Calculated properties

## AlIrNiZr [F-43m, #216]
DFT (r2SCAN) results
4d-projected electron count per Zr site in the occupied bands: 3.1
zirconium 4d band centre (filled states only, valence band top at zero): -3.20 eV
3d-projected electron count per Ni site in the occupied bands: 8.8
nickel 3d band centre (filled states only, valence band top at zero): -2.41 eV
5d-projected electron count per Ir site in the occupied bands: 8.0
iridium 5d band centre (filled states only, valence band top at zero): -3.34 eV

## tetragonal scheelite BiVO4 [I41/a]
DFT (r2SCAN) results
in-plane (ab) hole effective mass: 1.1 mₑ
mh* (∥ c): 1.9 mₑ

## CoHf2Sc [Cmcm, #63]
DFT (r2SCAN) results
N(EF) including spin-orbit coupling: 0.98 per eV per atom
cohesive energy per atom with spin-orbit coupling (SOC): 5.26 eV/atom

## PtPdSr4 [I4_1/amd, #141]
DFT (r2SCAN) results
free-carrier plasma frequency: 1.71 eV
rms band velocity at the Fermi level: 5.08 ×10⁵ m/s
product of electrical resistivity ρ and carrier mean free path λ: 89.5 ×10⁻¹⁶ Ω m²
ωp,min: 1.69 eV
maximum Drude plasma frequency: 1.71 eV
ρλ along the most favorable axis: 89.1 ×10⁻¹⁶ Ω m²

## Y3GaS [Cmcm]
r²SCAN+rVV10 results
C11: 112 GPa
C12: 58.3 GPa
C13: 46.5 GPa
C22: 99.9 GPa
C23: 50.6 GPa
C33: 135 GPa

## InSc [P4/mmm, #123]
DFT (r2SCAN) results
volume: 22.3 Å3/atom

## AlAg14Si [Amm2, #38]
DFT (r2SCAN) results
enthalpy of formation: 0.05 eV/atom

## ZnAcAsO [P4/nmm, #129]
DFT (r2SCAN) results
conduction-band effective mass: 0.24 mₑ

## XeF3 [P2_1/c, #14]
r²SCAN+rVV10 results
C11: 25.2 GPa
C12: 12.5 GPa
C13: 11.5 GPa
C22: 28.5 GPa
C23: 11.8 GPa
C33: 28.6 GPa

## PuKRb2O5 [Immm, #71]
hybrid DFT (HSE06) results
computed VBM–CBM gap: 3.21 eV

## ReNa3Br8 [C222, #21]
hybrid DFT (HSE06) results
computed VBM–CBM gap: 0.00 eV

## CN5S5O3F [P-1, #2]
r²SCAN+rVV10 results
enthalpy of formation: -0.20 eV/atom

## RhZrMg [Pnma, #62]
DFT (r2SCAN) results
avg. Bader vol. (Mg): 6.3 Å3
avg. Bader vol. (Zr): 15.9 Å3
avg. Bader vol. (Rh): 32.3 Å3

## SnLiAsF6 [P3, #143]
r²SCAN+rVV10 shifted to the HSE06 gap results
ordinary refractive index at 589 nm: 1.68
index of refraction along c at a wavelength of 589 nm: 1.61

## C16H13Br2ClN2O3 [P21]
r²SCAN+rVV10 results
closest H–N contact distance: 1.01 Å
closest C–H contact distance: 1.08 Å
closest C–O contact distance: 1.21 Å
closest C–N contact distance: 1.33 Å
closest C–C contact distance: 1.39 Å
closest C–Cl contact distance: 1.73 Å

## Fe4TaTi [P-3m1, #164]
DFT (r2SCAN) results
C11: 307 GPa
C12: 106 GPa
C13: 85.9 GPa
C33: 313 GPa
C44: 75.5 GPa
C14: -1.9 GPa